Simulation summary

| compound | case | functional | remark | ε(+2/+1) above the valence band of orthorhombic-phase Hf0.5Zr0.5O2 [eV] | ε(+1/0) above the valence band of orthorhombic-phase Hf0.5Zr0.5O2 [eV] | ε(0/-2) above the valence band of orthorhombic-phase Hf0.5Zr0.5O2 [eV] |
|---|---|---|---|---|---|---|
| V_O near the orthorhombic Hf0.5Zr0.5O2(100)/amorphous Al2O3 interface | distance from interface 2 into o-Hf0.5Zr0.5O2: 4.6 Å, site bonded to 1 hafnium and 2 zirconium atoms | HISS | one site in one model; the same calculation in HSE06 missed its lab check | 4.18 | 4.74 | 5.91 |